Hf$_4$Zn$_2$O [C2/m] by DFT (r2SCAN) => modulus of rigidity 84 GPa, modulus of elasticity in tension 211 GPa
CaSnF6 [R-3] by r2SCAN+U, scaled to measurement => r²SCAN+U emission energy E$_{em}$ of Mn²⁺ 2.27 eV
triclinic BiNbO$_4$(001) slab by r2SCAN+rVV10 (remark: about 0.6 eV less on a face of like energy) => depth of the conduction band minimum below the vacuum level in semilocal DFT 3.99 eV, ionisation energy I at the semilocal level 6.95 eV
orthorhombic LaInO$_3$ [Pnma] by hybrid DFT (HSE06) => electron Fermi-surface complexity factor calculated with the HSE06 hybrid functional 1, HSE06 conduction-band effective mass in the light-mass direction 0.39 m_e, HSE06 electron effective mass along the heaviest direction 0.47 m_e, smallest HSE06 direct gap between the first and second conduction bands near the band edge 2.13 eV, assured Fermi surface complexity factor for electrons from HSE06 1, assured electron DOS mass m$_{de}$ calculated with the HSE06 hybrid functional 0.44 m_e
SnV$_2$O$_6$ [P$\bar{3}$1m] by r2SCAN+rVV10 => magnetic moment per atom 0.22 μB per atom
Heusler ScNi$_2$Ga(111) slab, no spin by r2SCAN+rVV10 => surface energy σ 1.99 J/m²
pyrochlore Tm$_2$Sn$_2$O$_7$ by DFT (r2SCAN) => modulus of rigidity 107 GPa, modulus of elasticity in tension 271 GPa
YCoO$_3$ [Pnma], no spin by r2SCAN+rVV10 => calculated band gap 1.02 eV
Au2S [Pn-3m] by DFT (r2SCAN) => modulus of rigidity 5 GPa, modulus of elasticity in tension 14 GPa
HfCo$_3$B$_2$ [P6/mmm] by r2SCAN, harmonic => frequency of the lowest-lying optic mode at the Brillouin-zone centre (r²SCAN, imaginary taken as negative) 132 1/cm, r2SCAN wavenumber of the highest optical mode at Γ excluding the non-analytical term 668 1/cm, lowest phonon frequency at cell-doubling wave vectors from r2SCAN (negative values denote imaginary modes) -128 1/cm, softest unstable phonon frequency calculated with the r2SCAN functional (negative, or 0 if there is none) -128 1/cm, maximum phonon frequency (r2SCAN) 745 1/cm
spinel ZnIn$_2$O$_4$ by r2SCAN+rVV10 => density 6.77 g/cm³, energy relative to the most stable decomposition products 32 meV per atom, cohesive energy 4.43 eV per atom
VMnGa5 [Cmmm] by DFT (r2SCAN) => magnetic moment per atom 0.42 μB per atom
AgCrF$_4$ [P2$_1$/c] by r2SCAN+U => modulus of rigidity 27 GPa, modulus of elasticity in tension 71 GPa
Gd$_2$Mo$_2$O$_7$ [I4$_1$/a] by r2SCAN+U => calculated band gap 0.81 eV
Ag$_4$SnSe$_5$ [I4/m] by hybrid DFT (HSE06) => calculated band gap 0.00 eV
MnFe2Ge3 [Cmmm] by DFT (r2SCAN) => V/N 14.7 Å³ per atom
Ge2Te3 [P-31c] by hybrid DFT (HSE06) => calculated smallest direct gap 1.48 eV, calculated E$_{gap}$ with SO coupling 1.24 eV
LiYZn17 [R3m] by DFT (r2SCAN) => heat of formation -0.17 eV per atom
Rb$_2$Hg$_3$Se$_4$(010) slab [Ibam] by r2SCAN+rVV10 => surface energy σ 0.29 J/m²
Sr$_2$Ni$_5$Cu$_{12}$ [R$\bar{3}$m] by DFT (r2SCAN) => incompressibility 114 GPa
InSbSe$_2$ [R$\bar{3}$m] by hybrid DFT (HSE06) => calculated band gap 0.00 eV
4H-BaRuO$_3$ [P6$_3$/mmc] by DFT (r2SCAN) => modulus of rigidity 61 GPa, modulus of elasticity in tension 155 GPa
Cu$_2$InAlTe$_4$ [I$\bar{4}$] by HSE06+D3 => heat of formation -0.37 eV per atom
Rh3Cu2Sb [P-62m], (11-21) surface, sites: 2 by the study of adsorption in the RPA (on RPBE's orbitals and structures) => RPA energy of atop CO relative to its most stable non-atop site -0.02 eV
cubic La2O3 [Ia-3], Ga on La's site by r2SCAN, against HSE06's band edges => donor level below the CBM 3.89 eV, acceptor transition level relative to the valence band maximum 3.96 eV, energy separation between the deepest defect level and the nearest band edge 1.04 eV
Zn$_2$Ta$_2$O$_7$ [C2/m] by r2SCAN+rVV10 => m$_e$* 1.33 m_e
HgZn8Fe3(PO4)8 [P-1] by r2SCAN+U => heat of formation -2.15 eV per atom
AuCu3-type MgPd$_3$(111) slab by RPBE (remark: on (111)) => activation barrier E$_a$ for dissociating gaseous O$_2$ on the surface, calculated with the RPBE functional 0.00 eV
LiScSeS [P3m1] by r2SCAN+rVV10 => magnetic moment per atom 0.00 μB per atom
Ca$_2$Pd$_2$Al [C2/c] by r2SCAN+rVV10 => density 4.97 g/cm³, energy relative to the most stable decomposition products -44 meV per atom, cohesive energy 4.18 eV per atom, DOS at the Fermi level 0.28 per eV per atom
LaN [I4mm] by hybrid DFT (HSE06) => calculated smallest direct gap 0.92 eV, calculated E$_{gap}$ with SO coupling 0.81 eV
Ag$_2$CdSnSeS$_3$ [Pc] by r2SCAN+rVV10 => heat of formation -0.42 eV per atom